Simulation summary

Sr₂MgSbO₆ (R-3) | DFT-r2SCAN | average Sr Bader charge: 1.64 e | average Mg Bader charge: 1.77 e | average Sb Bader charge: 3.08 e | average O Bader charge: -1.35 e
Cs₃ZnMn₂Cl₉ (R3m) | r2SCAN+U+rVV10 | average Cs Bader charge: 0.88 e | average Zn Bader charge: 1.23 e | average Mn Bader charge: 1.44 e | average Cl Bader charge: -0.75 e
BiInO3 (R-3) | DFT-r2SCAN | average Bi Bader charge: 1.92 e | average In Bader charge: 1.93 e | average O Bader charge: -1.28 e
Rb6InP3 (P1) | r2SCAN+rVV10 | average Rb Bader charge: 0.72 e | average In Bader charge: 0.53 e | average P Bader charge: -1.61 e
Sr₂LaPd₄Ge₄ (Immm) | DFT-r2SCAN | average Sr Bader charge: 1.41 e | average La Bader charge: 1.60 e | average Pd Bader charge: -0.74 e | average Ge Bader charge: -0.37 e
Sr₄Sn₅Ge₂ (P2/m) | DFT-r2SCAN | average Sr Bader charge: 1.36 e | average Sn Bader charge: -0.71 e | average Ge Bader charge: -0.93 e
Cs3Pu4Br12 (Im-3) | r2SCAN+U | average Cs Bader charge: 0.88 e | average Pu Bader charge: 1.64 e | average Br Bader charge: -0.77 e
LiTl₂YbCl₆ (P2₁/c) | r2SCAN+rVV10 | average Li Bader charge: 0.92 e | average Tl Bader charge: 0.78 e | average Yb Bader charge: 2.05 e | average Cl Bader charge: -0.76 e
AcRhSiN (P4/nmm) | DFT-r2SCAN | average Ac Bader charge: 1.92 e | average Rh Bader charge: -1.08 e | average Si Bader charge: 1.29 e | average N Bader charge: -2.13 e
Mg₃Ni₂IrIn₃ (P-62m) | DFT-r2SCAN | average Mg Bader charge: 1.57 e | average Ni Bader charge: -0.83 e | average Ir Bader charge: -2.43 e | average In Bader charge: -0.21 e
KLu(CO₃)₂ (C2/c) | DFT-r2SCAN | average K Bader charge: 0.89 e | average Lu Bader charge: 2.33 e | average C Bader charge: 2.37 e | average O Bader charge: -1.33 e
Sr2Cu5Si3 (Ibam) | DFT-r2SCAN | average Sr Bader charge: 1.36 e | average Cu Bader charge: -0.33 e | average Si Bader charge: -0.35 e